{"formula": "a-SiO2 with an OH site density of 4.1 sites/nm²", "case": "bis(cyclopentadienyl)dimethylhafnium adsorbed on a full inhibitor layer of (dimethylamino)trimethylsilane (bound by SiMe3(NMe2) + H* → SiC3H9* + C2H7N; 2.8 per nm²), less one molecule per cell,, A = 1.45 nm² per cell", "xc": "r²SCAN+rVV10", "remark": "not checked against measurements; one patch of a glass that a learned potential made; the slab has a lower form", "molecular adsorption energy, E(surface + molecule) − E(surface) − E(molecule) [eV]": -0.78}